{"compound": "SnAu2H8", "space_group": "P-1", "method": "r2SCAN+rVV10", "theoretical band-gap energy [eV]": 0.00}
{"compound": "LaCu3O4", "space_group": "Pm-3n", "system": "at 4 GPa", "method": "HSE06", "theoretical band-gap energy [eV]": 0.00}
{"compound": "Sr2AuAsO6", "space_group": "C2/m", "method": "DSH", "theoretical band-gap energy [eV]": 4.33}
{"compound": "chloroform", "space_group": "P63", "system": "8 GPa", "method": "TASK", "theoretical band-gap energy [eV]": 5.77}